Calculated properties

Calculations on Ga3InSeS3 in #156 (under uniaxial strain of -1% in the [0001] direction) with PBE+D3(BJ) yield a softest optical mode frequency at q = 0 (negative if unstable) of 22.82 cm-1.
Calculations on AlAu5 in #155 with PET-OMat-S (machine-learned potential) yield a softest optical mode frequency at q = 0 (negative if unstable) of 16.84 cm-1.
With PET-OMat-S (machine-learned potential), we obtain for NbTaHfN3 in #11 a softest optical mode frequency at q = 0 (negative if unstable) of 86.89 cm-1.
With PBE+D3(BJ), we obtain for beta-gallium(II) sulfide in #194 ((0001)-plane biaxial strain: -1.5%) a softest optical mode frequency at q = 0 (negative if unstable) of 22.21 cm-1.
With r2SCAN, we obtain for MgAgAs-type PtTiGe a softest optical mode frequency at q = 0 (negative if unstable) of 196.2 cm-1.
With PET-OMAD-S (machine-learned potential), we obtain for VSi in #65 a softest optical mode frequency at q = 0 (negative if unstable) of 20.33 cm-1.
With Tersoff (force field), we obtain for zinc-blende SiGe in #216 (+1% equibiaxial strain in (001), other strain components zero) a softest optical mode frequency at q = 0 (negative if unstable) of 433.4 cm-1.
With MACE-MPA-0 (machine-learned potential), we obtain for Au2SnBi in P-6m2 a softest optical mode frequency at q = 0 (negative if unstable) of 50.14 cm-1.
With PET-MAD-S 1.6 (machine-learned potential), we obtain for Pt6InP in P4/mmm a softest optical mode frequency at q = 0 (negative if unstable) of -211.6 cm-1.
With PBEsol, we obtain for pyrite-type CdS2 a softest optical mode frequency at q = 0 (negative if unstable) of 52.02 cm-1, a relative permittivity εr (electronic contribution, averaged over directions) of 8.044, a mean long-wavelength refractive index of 2.836 and a birefringence (ne − no) of 0.000.
Calculations on wurtzite GaAs in P63mc (+3.6% uniaxial strain along [11-20], other dimensions held) with Tersoff (force field) yield a softest optical mode frequency at q = 0 (negative if unstable) of 96.85 cm-1.
Calculations on MgPbSeTe in #156 with PBE yield a softest optical mode frequency at q = 0 (negative if unstable) of 30.11 cm-1, a relative permittivity εr (electronic contribution, averaged over directions) of 6.851 and a mean long-wavelength refractive index of 2.617.
With PBEsol, we obtain for Zn2CdS2Se in #156 a softest optical mode frequency at q = 0 (negative if unstable) of 42.45 cm-1.
Calculations on SbBiSe2Te in #160 with PET-OMAD-S+D3(BJ) (machine-learned potential) yield a softest optical mode frequency at q = 0 (negative if unstable) of 53.17 cm-1.
Calculations on L10 CuNi with SevenNet-l3i5 (machine-learned potential) yield a softest optical mode frequency at q = 0 (negative if unstable) of 178.1 cm-1.
Calculations on Cd3SeTe2 in #44 with PET-MAD-S 1.6 (machine-learned potential) yield a softest optical mode frequency at q = 0 (negative if unstable) of 31.53 cm-1.